Formula & Space group & Functional & Formation energy [eV atom⁻¹] & experiment \\
\hline
rhombohedral cesium yttrium telluride CsYTe2 & #166 & r²SCAN+rVV10 & -1.66 & - \\
orthorhombic cesium chloride CsCl3 & #62 & r²SCAN+rVV10 & -1.33 & - \\
trigonal strontium zinc oxide SrZnO2 & #152 & DFT-r2SCAN & -2.30 & - \\
LaPd2Ge & R-3m & DFT-r2SCAN & -0.82 & - \\
monoclinic RbB2F7 & #5 & r²SCAN+rVV10 & -3.17 & - \\
PtGe2O6 & P42/mnm & DFT-r2SCAN & -1.42 & - \\
tetragonal LiScSiAs & #129 & DFT-r2SCAN & -0.79 & - \\
rock-salt ZrC & Fm-3m & DFT-r2SCAN & -1.00 & formation enthalpy -197 kJ/mol (cubic) \\